DFT results

low-density non-crystalline InGaZnO<sub>4</sub> (mass density 5.24 g/cm³), Ga atom (bonded to 4 O; 3.77 Å from the defect) at an O vacancy holding one H (charge -1; as H on metal; the missing O was bonded to 1 In, 1 Ga and 1 Zn; nearest metals Ga at 1.8 Å, Zn at 2.1 Å, In at 2.3 Å, Zn at 2.9 Å and Zn at 3.2 Å)
functional: HSE06 on r²SCAN geometries
remark: such values missed their lab check; a learned potential made the glass; it may ionize in a larger cell; metals trap two of the electrons, and in HSE06 such forms are almost never as stable as charge +1
⁷¹Ga quadrupolar coupling constant C_Q: 15.9 MHz

gas-phase dissociation MoO2(Me-amd)⁻ → MoO2 + Me-amd⁻, Me-amd: N,N'-dimethylacetamidinato
functional: ωB97M-V//ωB97X-D3(BJ)
remark: not checked against measurements
dissociation energy at 0 K: 4.51 eV

Si(111):H with one H per top Si, etch step (*Si)GeH(OH)2 + HF(g) → *SiH + GeHF(OH)2(g) (HF breaking the last Ge-Si back bond), 1.15 nm² supercell
functional: r²SCAN+rVV10
remark: not checked against measurements
pre-reaction adsorption energy, negative for a bound state: -0.57 eV
ΔE (separated reactants → separated products): -0.28 eV
reaction energy with products still adsorbed, relative to the separated reactants: -0.53 eV
reaction energy of the product desorption step: 0.25 eV

amorphous InGaZnO_x (In/Ga/Zn molar ratio 5/1/3), O atom (bonded to 2 In, 1 Ga and 1 Zn; 2.65 Å from the defect) at an O vacancy (charge +2; the missing O was bonded to 3 In; nearest metals In at 2.1 Å, In at 2.4 Å, In at 2.5 Å, Ga at 3.1 Å and Zn at 3.5 Å)
functional: HSE06 on r²SCAN geometries
remark: such values missed their lab check; a learned potential made the glass
nuclear quadrupole coupling constant C_Q of ¹⁷O: 3.13 MHz

Sn in place of one Co atom 3.0 Å below the Co/Si-terminated CoSi(100) surface
functional: RPBE on rescaled rev-vdW-DF2 geometries
remark: the same calculation in rev-vdW-DF2 missed its lab check on pure metals; the clean slab may be magnetic; metastable, as a structure with a displaced host atom lies over 1 eV lower
substitution energy (Sn taken from solid α-Sn, Co returned to ferromagnetic solid Co): 3.99 eV

clean Cu(111), ordered monolayer of the thiol C11H24OS (R-SH → RS* + ½ H2, R = 11-hydroxyundecyl), 3.64 molecules/nm², 1 per cell
functional: BEEF-vdW on rev-vdW-DF2 geometries
remark: this kind of calculation missed its lab check; without the metal adatoms that real thiolates bind; such changes were mostly too negative
work function difference (coated minus uncoated): -1.04 eV

dissociation of adsorbed C<sub>2</sub>H<sub>6</sub> into adsorbed C<sub>2</sub>H<sub>5</sub> and H on Ru(10-15)
functional: harmonic transition-state theory on optB88-vdW//rev-vdW-DF2
remark: the same calculation in rev-vdW-DF2 missed its lab check on barriers
log10(k<sub>1</sub>/s⁻¹), forward step, T = 200 °C: 8.3
log10(k<sub>1</sub>/s⁻¹), forward step, T = 300 °C: 9.0
log10(k<sub>1</sub>/s⁻¹), forward step, T = 400 °C: 9.5
log10(k<sub>rev</sub>/s⁻¹) at 300 °C, per site at unit coverages: 6.2
log10 of the reactive sticking coefficient at 300 °C: -1.5

molybdenum [Im-3m, No. 229], manganese replacing molybdenum at the pure edge (1/2)⟨111⟩ dislocation, b = 1/2⟨111⟩, ξ ∥ ⟨112⟩, (110) glide plane, defect repeated periodically every 7.7 Å along the line
functional: DFT (PBEsol)
Mn nearest-neighbour distance at the dislocation core: 2.37 Å
Löwdin charge on Mn at the dislocation core: 0.29 e
core-centre distance of the minimum-energy site: 0.8 Å
excess Voronoi volume of the lowest-energy site, evaluated in the undecorated dislocation core: -3.3 %